First-principles data

* aqueous cleavage of the Si-N bond of Si(OSi(OH)3)(OH)2-NHSiH3 (a cluster model of nitride with silica on it) by HF2⁻ with NH4⁺, microsolvated by 3 additional H2O, c(preassociated etchant) = 1 mol/L, associative path: PBE0-D3(BJ)/SMD//B3LYP-D4 (remark: this method missed its lab check) reactant-complex free energy at 25 °C, referenced to the free reactants 3.0 kJ/mol, ΔG of TS1 for Si-F bond formation at 25 °C with respect to the separate reactants 40.9 kJ/mol, G_rel of the intermediate (adduct, 25 °C, separated reactants as reference) -5.4 kJ/mol, ΔG‡(TS2) with respect to the separated reactants for Si–N bond scission at 25 °C -1.3 kJ/mol, ΔG_PC relative to isolated reactants (T = 25 °C) -45.0 kJ/mol
* aqueous cleavage of the Si-H bond of Si-H on the dimer of a nine-atom cage cut from Si(100) and capped with H (a cluster model of silicon) by NH2O⁻, 3 extra explicit H2O, [etchant] = 1 M, associative pathway: ωB97M-V/SMD//B3LYP-D4 (remark: this method missed its lab check) reactant-complex free energy at 25 °C, referenced to the free reactants 22.9 kJ/mol, ΔG of TS1 for Si-O bond formation at 25 °C with respect to the separate reactants 23.3 kJ/mol, G_rel of the intermediate (adduct, 25 °C, separated reactants as reference) 5.5 kJ/mol, G(TS2) − G(separated reactants) for the Si–H bond-breaking and H-transfer step at 25 °C 75.1 kJ/mol, ΔG_PC relative to isolated reactants (T = 25 °C) -48.4 kJ/mol
* Si–N bond cleavage in Si(NHSiH3)F2-NHSiH3 (a silicon nitride cluster model) by OH⁻ with N(CH3)4⁺ in aqueous solution, microsolvated by 3 additional H2O, c(preassociated etchant) = 1 mol/L, associative path: LC-ωPBE-D3(BJ)/SMD//B3LYP-D4 (remark: this method missed its lab check) reactant-complex free energy at 25 °C, referenced to the free reactants 28.1 kJ/mol, free energy of intermediate 1 (adduct) at 25 °C with respect to the separated reactants -52.2 kJ/mol, relative free energy of the second transition structure (H transfer) at 25 °C, with the sum of the isolated reactants set to zero -5.5 kJ/mol, ΔG(separated reactants → adduct Int2) at 25 °C -2.8 kJ/mol, ΔG_PC relative to isolated reactants (T = 25 °C) -75.3 kJ/mol
* wet-etch step in which aqueous OH⁻ breaks the Si-O bond of the SiO2 cluster model Si(OSiH3)(OH)2-OSiH3, 1 additional explicit water molecule(s), etchant 1 mol/L, associative pathway: LC-ωPBE-D3(BJ)/SMD//B3LYP-D4 (remark: this method missed its lab check; with so few waters the separated reactants lie too high, so the etchant seems too reactive) reactant-complex free energy at 25 °C, referenced to the free reactants -26.7 kJ/mol, Gibbs energy of activation for TS1 measured from the separated reactants (Si-O formation and H transfer, 25 °C) 27.3 kJ/mol, G_rel of the intermediate (adduct, 25 °C, separated reactants as reference) -23.1 kJ/mol, ΔG‡(TS2) with respect to the separated reactants for Si–O bond scission at 25 °C 6.7 kJ/mol, ΔG_PC relative to isolated reactants (T = 25 °C) -28.4 kJ/mol
* the aqueous cleavage of the W-O bond of WO2(OH)-OWO2OH (a cluster model of WO3) by HF2⁻, 1 further explicit water, etchant at 1 mol/L, a path on which the metal first binds the new group: PBE0-D3(BJ)/SMD//B3LYP-D4 (remark: this method missed its lab check; includes the metal's uptake of water; the metal may hold too few waters; with so few waters the separated reactants lie too high, so the etchant seems too reactive; forms with a further bridge, which can be much lower, were left out) reactant-complex free energy at 25 °C, referenced to the free reactants -19.5 kJ/mol, Gibbs energy change at 25 °C from the separated reactants to the first intermediate (bond uncleaved, metal bearing a new group other than water) -52.0 kJ/mol, G_rel of the second TS (H transfer and W–F bond formation, 25 °C, zero at the isolated reactants) -14.2 kJ/mol, relative Gibbs energy ΔG of INT2 (bond uncleaved, incoming non-water group bound to the metal, 25 °C, separated reactants as zero) -64.4 kJ/mol, free energy of the third transition state (W-O bond breaking) with respect to the isolated reactants at 25 °C -40.3 kJ/mol, ΔG_PC relative to isolated reactants (T = 25 °C) -52.5 kJ/mol
* the aqueous cleavage of the Hf-N bond of Hf(OH)3-NHHf(OH)3 (a cluster model of the oxidised surface of a nitride of Hf) by OH⁻, 3 further explicit waters, etchant at 1 mol/L, hydrolysis: LC-ωPBE-D3(BJ)/SMD//B3LYP-D4 (remark: this method missed its lab check; includes the metal's uptake of water; the metal may hold too few waters; forms with a further bridge, which can be much lower, were left out) reactant-complex free energy at 25 °C, referenced to the free reactants -208.0 kJ/mol, Gibbs free energy of activation for Hf–N bond cleavage at 25 °C relative to the separated reactants -145.0 kJ/mol, ΔG_PC relative to isolated reactants (T = 25 °C) -231.1 kJ/mol
* Si-H scission in the SiGe cluster model SiH2(GeH3)-H by HF in the presence of H3O⁺ in water, direct reaction with 1 M pre-associated etchant without forming an adduct, 3 extra explicit solvent waters: r2SCAN-D4/SMD//B3LYP-D4 (remark: this method missed its lab check) reactant-complex free energy at 25 °C, referenced to the free reactants 30.4 kJ/mol, Gibbs free energy of activation for Si–F bond formation, Si–H bond cleavage and 3 H transfers at 25 °C relative to the separated reactants 86.5 kJ/mol, ΔG_PC relative to isolated reactants (T = 25 °C) -37.5 kJ/mol
* Si-P bond breaking in the cluster SiF3-PH2, modelling phosphorus-doped silicon, by OH⁻ in aqueous solution, 3 extra explicit H2O, [etchant] = 1 M, associative pathway: r2SCAN-D4/SMD//B3LYP-D4 (remark: this method missed its lab check) reactant-complex free energy at 25 °C, referenced to the free reactants 27.6 kJ/mol, free energy of intermediate 1 (adduct) at 25 °C with respect to the separated reactants -70.2 kJ/mol, ΔG‡(TS2) with respect to the separated reactants for Si–P bond scission at 25 °C -17.6 kJ/mol, G(INT2) − G(separated reactants) at 25 °C (bond broken, new group on the center) -39.5 kJ/mol, ΔG_PC relative to isolated reactants (T = 25 °C) -151.2 kJ/mol
* HF2⁻-mediated Si–O bond breaking with NH4⁺ participation in the SiO2 model compound Si(OSiH3)(OH)F-OSiH3 in water, microsolvated by 3 additional H2O, c(preassociated etchant) = 1 mol/L, associative path: LC-ωPBE-D3(BJ)/SMD//B3LYP-D4 (remark: this method missed its lab check) reactant-complex free energy at 25 °C, referenced to the free reactants 24.7 kJ/mol, free energy of intermediate 1 (adduct) at 25 °C with respect to the separated reactants 21.7 kJ/mol, ΔG(separated reactants → adduct Int2) at 25 °C 33.2 kJ/mol, free energy of the third transition state (Si-O bond breaking) with respect to the isolated reactants at 25 °C 46.0 kJ/mol, ΔG_PC relative to isolated reactants (T = 25 °C) 7.6 kJ/mol
* oxidative attack of Br2 on the Zn–Se bond of the Zn(OH)(H2O)2–SeH cluster model of ZnSe in water, with 3 extra water molecules treated explicitly, 1 mol L⁻¹ etchant, oxidation via a multistep mechanism: ωB97M-V/SMD//B3LYP-D4 (remark: this method missed its lab check; includes the metal's uptake of water; the metal may hold too few waters) reactant-complex free energy at 25 °C, referenced to the free reactants 6.9 kJ/mol, ΔG of TS1 for Se-Br bond formation at 25 °C with respect to the separate reactants 11.3 kJ/mol, Gibbs free energy of the intermediate (bond intact, no new ligand other than water on the metal) relative to the separated reactants at 25 °C -46.8 kJ/mol, ΔG_PC relative to isolated reactants (T = 25 °C) -120.0 kJ/mol
* the aqueous cleavage of the Si-F bond of Si(SiH3)3-F (a cluster model of silicon after a halogen's etch) by water, 4 further explicit waters, in pure water, associative path: LC-ωPBE-D3(BJ)/SMD//B3LYP-D4 (remark: this method missed its lab check) reactant-complex free energy at 25 °C, referenced to the free reactants 23.1 kJ/mol, free energy of intermediate 1 (adduct) at 25 °C with respect to the separated reactants 31.2 kJ/mol, ΔG(separated reactants → adduct Int2) at 25 °C 72.3 kJ/mol, ΔG_PC relative to isolated reactants (T = 25 °C) 30.2 kJ/mol
* wet-etch step in which aqueous NH2O⁻ breaks the Si-Ge bond of the SiGe cluster model SiH2(OH)-GeH3, 3 extra explicit H2O, [etchant] = 1 M, associative pathway: ωB97M-V/C-PCM//B3LYP-D4 (remark: this method missed its lab check) reactant-complex free energy at 25 °C, referenced to the free reactants -28.4 kJ/mol, Gibbs energy of activation for TS1 measured from the separated reactants (Si-O formation and H transfer, 25 °C) 9.3 kJ/mol, free energy of intermediate 1 (adduct) at 25 °C with respect to the separated reactants -17.6 kJ/mol, ΔG‡(TS2) with respect to the separated reactants for Si–Ge bond scission at 25 °C -24.7 kJ/mol, G(INT2) − G(separated reactants) at 25 °C (bond broken, new group on the center) -44.5 kJ/mol, free energy of the third activated complex (H transfer) relative to the sum of the individual reactant free energies at 25 °C -28.0 kJ/mol